Calculated properties

Calculations on H2 adsorbed on a full inhibitor layer of hexafluoroacetylacetone (enol) (bound by Hhfac → C5HO2F6* + ½ H2; 2.6 per nm²) on bare Mo(110) slab (supercell area of 1.54 nm²) with r2SCAN+rVV10 yield a shortest distance from the molecule's H to the surface's Mo of 1.89 Å, an elongation of the molecule's most stretched H-H bond on adsorption of 15 % and a net Bader charge of the adsorbed molecule of -0.12 e.